When Zn-doped GaAlAs2 (P-4m2, 6.25% of Al sites substituted, 6.8×10²⁰ cm⁻³) (long-range-ordered alloy, regularly spaced neutral dopants, constrained to the pristine r2SCAN cell, no SO coupling) is calculated with r2SCAN (remark: the same calculation in HSE06 missed its lab check), the calculated change in the gap between the host-like VBM and CBM on doping is -0.054 eV.

We ran r2SCAN on an In atom (bonded to 5 O; 3.45 Å from the defect) at an O vacancy (charge +2; the missing O was bonded to 1 In and 2 Ga; nearest metals In at 2.4 Å, Ga at 2.4 Å, Zn at 2.7 Å, Zn at 2.8 Å and Zn at 3.0 Å) in a-In–Ga–Zn–O with cation ratio In:Ga:Zn = 1:2:1 (remark: not checked against measurements; a learned potential made the glass; without the cell's charged background, about 0.2 eV higher per unit of positive charge; with the core hole its sign may differ) and found that its In 1s binding energy shift without final-state effects, relative to the In average in the defect-free film is -0.18 eV and its initial-state In 1s core-level binding energy shift relative to the same atom in the defect-free structure is -0.14 eV.

We ran DD-PBE0 on HSE06 geometries on selenium at a substitutional site neighboring tellurium at a substitutional site (SeSi–TeSi) in diamond cubic silicon (charge +1, spin 1/2, about C3v symmetry, nucleus: Si with 4 Si at 2.35 to 2.36 Å, 3.87 Å from the atom with the most spin, mean of 3 alike) (remark: probably depends on the cell's size; sensitive to the k-mesh; the isotropic part lacks core polarization) and found that its Si-29 contact hyperfine constant is -13.9 MHz and its ²⁹Si anisotropic hyperfine parameter b (with A∥ = a + 2b) is -0.64 MHz.

We ran rev-vdW-DF2//r2SCAN+rVV10 on the ligand transfer F* + Al(CH3)3 → CH3* + AlF(CH3)2, which hands CH3 to a top Al atom (originally bonded to 3 O and 3 F; already with 1 CH3 in place of as many F) on fluorinated α-Al2O3(0001), with 15.3 F per nm² (1.37 nm² cell) (remark: r2SCAN+rVV10 missed its lab check on barriers; a surface atom is also pulled from its site; other bonds change too) and found that its E(TS) − E(adsorbed state) is 2.03 eV, its TS energy relative to separated reactants is 1.65 eV and its reverse reaction barrier with the products still adsorbed is 1.45 eV.

We ran ωB97M-V//r2SCAN+rVV10 on the etch reaction LaCl3(s) + 3 CH3SH(g) → La(SCH3)3(g) + 3 HCl(g) of LaCl3 bulk (P63/m) (remark: only r2SCAN+rVV10 has a lab check's verdict) and found that its overall reaction energy, normalized per atom removed is 6.45 eV.

We ran r2SCAN on scandium incorporated on the silicon sublattice (ScSi) in orthorhombic disilicon dinitride oxide (Cmc2_1) (charge -1, atom: N with 2 Si at 1.66 Å and 1 Sc at 2.00 Å, 2.0 Å from the defect) and found that its N Bader charge q (ground state) is -2.18 e and its shift in the QTAIM atomic charge of N from its value in the defect-free crystal is 0.13 e.

When C on O's site near the interface of amorphous Al2O3 on amorphous InGaZnO4 (6.9 Å into the amorphous InGaZnO4 from interface 1) is calculated with HSE06 (remark: one site in one model; one charge is only metastable; the glass itself may hold the carrier; includes a wider rearrangement of the stack; an unsure charge correction; this method missed its lab check), the thermodynamic charge-state transition energy (+6/+4) measured from the valence band top of amorphous InGaZnO4 is 3.18 eV.

We ran r2SCAN on HSE06 geometries on Li on Zn's site next to Na on Zn's site in wurtzite ZnO (P63mc) (charge -1, spin 1/2, about C1 symmetry, nucleus: Zn with 4 O at 1.95 to 1.99 Å, 1.99 Å from the atom with the most spin) (remark: the isotropic part lacks core polarization) and found that its isotropic part of the zinc-67 hyperfine coupling is -19.3 MHz and its axial hyperfine parameter b(⁶⁷Zn) (where A∥ = a + 2b) is -2.35 MHz.

When the N primary knock-on atom (PKA) in hexagonal gallium nitride (P6_3mc) (wurtzite (B4), 4-fold coordinated by Ga, 192-atom box at 0 K, initial momentum about 3° from antiparallel to one atom-to-neighbor bond vector, 68° from the bond vector toward a neighbor, polar angle 107° from the c axis, with the N atom 4.3 Å ahead lying 1.4 Å off the recoil axis) is calculated with r2SCAN molecular dynamics (remark: not checked against measurements; from the kinematics of one head-on collision with a free atom), the minimum incident H ion energy to transfer the threshold displacement energy (any surviving defect) is 65.5 eV, the minimum incident He ion energy to transfer the threshold displacement energy (any surviving defect) is 23.7 eV, the minimum incident B ion energy to transfer the threshold displacement energy (any surviving defect) is 16.7 eV, the minimum incident F ion energy to transfer the threshold displacement energy (any surviving defect) is 16.8 eV, the minimum incident Ar ion energy to transfer the threshold displacement energy (any surviving defect) is 21.3 eV and the minimum incident As ion energy to transfer the threshold displacement energy (any surviving defect) is 30.9 eV.

We ran r2SCAN on cubic ruthenium (Fm-3m) (pulled along [111] under a steady isostatic pressure of 8 GPa, otherwise free to deform, stress and strain zeroed after pressurization) (remark: past the first instability in r2SCAN) and found that its bond length d of the most stretched Ru–Ru pair at a tensile strain of 5% is 2.738 angstrom, its bond length d of the most stretched Ru–Ru pair at a tensile strain of 7.5% is 2.780 angstrom, its bond length d of the most stretched Ru–Ru pair at a tensile strain of 10% is 2.823 angstrom, its bond length d of the most stretched Ru–Ru pair at a tensile strain of 12.5% is 2.867 angstrom, its bond length d of the most stretched Ru–Ru pair at a tensile strain of 15% is 2.911 angstrom and its bond length d of the most stretched Ru–Ru pair at a tensile strain of 17.5% is 2.955 angstrom.

When a Zn atom (bonded to 4 O; 3.05 Å from the defect) at an O vacancy holding one H (charge +1; as H on metal; the missing O was bonded to 2 In and 2 Zn; nearest metals Zn at 1.9 Å, In at 2.1 Å, In at 2.2 Å, Zn at 2.3 Å and Zn at 3.0 Å) in amorphous InZnO_x (In/Zn = 1/1) is calculated with HSE06 on r2SCAN geometries (remark: such values missed their lab check; a learned potential made the glass), the C_Q (e²qQ/h) of ⁶⁷Zn is 28.1 MHz.

When an O atom (bonded to 2 Ga and 2 Zn; 3.83 Å from the defect) at an O vacancy with one H 2.4 Å away (charge -1; as H on metal; the missing O was bonded to 1 Ga and 2 Zn; the metals nearest to the vacant site are Ga at 1.4 Å, Zn at 1.6 Å, Zn at 1.7 Å, Ga at 3.3 Å and Ga at 3.4 Å) in amorphous GaZnO_x (Ga/Zn = 1/1) is calculated with HSE06 on r2SCAN geometries (remark: such values missed their lab check; a learned potential made the glass; metals trap two of the electrons), the oxygen-17 quadrupolar coupling C_Q is -2.72 MHz.

We ran harmonic transition-state theory on r2SCAN+rVV10//rev-vdW-DF2 on the reaction AlH(Me-amd)* → Al(Me-amd)* + H* on Cu(111) (Me-amd: N,N'-dimethylacetamidinate) (remark: the same calculation in rev-vdW-DF2 missed its lab check on barriers) and found that its lg(k_fwd/s⁻¹) at 200 °C is 12.7, its lg(k_fwd/s⁻¹) at 300 °C is 12.9, its lg(k_fwd/s⁻¹) at 400 °C is 13.0 and its lg(k_rev/s⁻¹) at 300 °C, site-normalised, unit coverages is 11.8.

When the gas-phase reaction of the precursor Rh(C2H4)2(acac) with the co-reactant Si2H6, giving Rh(C2H4)2(SiH3)2(acac) by oxidative addition (acac: acetylacetonate) is calculated with ωB97X-D3(BJ), the product Si-Si distance (bond broken in the reaction) is 3.06 angstrom, the residual Mayer bond order of the cleaved Si-Si bond in the product is 0.09, the r_Rh–Si (new bond, product geometry) is 2.31 angstrom, the MBO(Rh–Si) for the new bond in the product is 0.91 and the q(Rh) (Hirshfeld, product) is 0.31 e.

When a C atom (in a molecule with no bond to the surface; bonded to 3 F and C; one of 2 alike) of intact adsorbed hexafluoroacetylacetone (enol) on a-Si3N4 with 4.3 NH2 sites and 4.3 NH sites per nm² of surface (coverage = 0.86/nm2) is calculated with r2SCAN ΔSCF on r2SCAN+rVV10 geometries (remark: not checked against measurements; one small patch, and a learned potential made the glass; the surface is metastable, as it has a lower form; at best metastable, as a reacted form is lower; less sure, as electrons probably drifted into a level that the hole pulls down), the C 1s core-level shift relative to C bonded to 3 F and C in gas-phase Hhfac, averaged over 2 such atoms is -2.07 eV and the final-state (screening) part of the C 1s shift (relative to C bonded to 3 F and C in gaseous Hhfac, a mean over 2 such atoms) is -1.50 eV.

When a regular Si-O bond near the interface of nitrided SiO2 on Si(001) (0.9 Å into the amorphous SiO2 from interface 1, total charge 0, reaction: among the atoms of Si-O + H2O, a step that breaks O-H and forms Si-O and O-H) is calculated with r2SCAN (remark: one path at one site in one model; a more direct path may be much lower; a higher saddle may be missing; not checked against measurements), the reverse energy barrier is 0.52 eV.

We ran r2SCAN+rVV10//rev-vdW-DF2 on CH3N(CH3)CH2CH2NCH2 adsorbate on NiAl(100), Al-terminated (remark: the same calculation in rev-vdW-DF2 missed its lab check) and found that its surface binding energy of the adsorbate, Eb (negative if bound) is -3.70 eV and its formation energy referenced to gas-phase CH4, NH3 and H2 is 3.28 eV.

When an O atom (bonded to 1 In, 1 Ga and 1 Zn; 2.48 Å from the defect) at interstitial H (charge +1; as a hydroxyl; nearest metals Zn at 2.3 Å, Zn at 2.5 Å, Zn at 2.8 Å, Ga at 3.1 Å and Zn at 3.1 Å) in amorphous In-Ga-Zn oxide (In:Ga:Zn = 3:1:2) is calculated with r2SCAN (remark: not checked against measurements; a learned potential made the glass; without the cell's charged background, about 0.2 eV higher per unit of positive charge; with the core hole its sign may differ), the O 1s binding energy shift without final-state effects, relative to the O average in the defect-free film is 0.15 eV and the initial-state O 1s core-level binding energy shift relative to the same atom in the defect-free structure is 0.02 eV.

When an O atom (bonded to N, and to Hf of the surface) of intact adsorbed N2O on hydroxylated monoclinic HfO2(001), with 7.6 bridging OH per nm² (coverage 0.95 per nm²) is calculated with r2SCAN ΔSCF on r2SCAN+rVV10 geometries (remark: its lab check passed, but had no case like this; less sure, as electrons probably drifted into a level that the hole pulls down), the O 1s binding energy (referenced to the vacuum level of the adsorbate-free surface, calibrated to one measured line) is 540.99 eV, the O 1s core-level shift with respect to the substrate line is 5.68 eV and the O 1s final-state shift vs. the substrate line is 1.82 eV.

When a surface Mo atom (bonded to 10 Mo, and to C of the adsorbate; level with the adsorbate-free surface's top heavy atom; one of 3 alike) beside reacted ZnMe2 (split into CH3Zn (on Mo) and CH3 (on Mo)) on uncovered (110) face of molybdenum (coverage = 0.89/nm2) is calculated with r2SCAN+rVV10 (remark: other products may be lower), the smallest bonded Mo–Mo distance is 2.66 angstrom, the largest bonded Mo–Mo distance is 3.16 angstrom and the interatomic distance of the Mo-C bond (substrate to adsorbate) is 2.42 angstrom.

When gallium incorporated on the silicon sublattice neighboring zirconium incorporated on the silicon sublattice (GaSi–ZrSi) in alpha-quartz silica (total magnetization (μB): 1 for q = 0, 0 for q = -1) is calculated with DD-r2SCAN + one-dimensional multiphonon theory with HSE06 coupling (remark: the pair isn't bound at some charges; from an extrapolated curve; depends on where the coupling is taken; such values missed their lab check badly, and real capture can be far faster), the hole-capture cross section of the -1 charge state at room temperature, direct multiphonon process is 1.8e-18 cm².

We ran binary-encounter-Bethe (BEB) theory on Hartree-Fock orbitals with an ωB97M-V threshold on gaseous SiH(OMe)3 (name: trimethoxysilane) (remark: this method missed its lab check) and found that its peak total electron-impact ionisation cross-section is 15.2 Å².

When scandium incorporated on the aluminum sublattice neighboring the hydrogen interstitial (Sc_{Al}–H_{i}) in wurtzite aluminum nitride (charge -1, atom: N with 3 Al at 1.83 to 1.88 Å and 1 Sc at 2.07 Å, 2.1 Å from the defect) is calculated with HSE06 ΔSCF on r2SCAN geometries (remark: such values missed their lab check), the N 1s XPS chemical shift relative to the defect-free host is -1.22 eV.

When beryllium at a substitutional site (BeC) in cubic diamond (carbon) (charge 0, spin 1, about Cs symmetry, nucleus: C with 4 C at 1.50 to 1.55 Å, 1.5 Å from the atom with the most spin, mean of 2 alike, the higher in isotropic coupling's size of 2 such) is calculated with PBEsol on HSE06 geometries, the isotropic ¹³C hyperfine coupling constant is -3.02 MHz, the b(¹³C) (where A∥ = a + 2b) is 1.27 MHz and the spin density integrated over the atom's Voronoi cell is 0.015 electrons.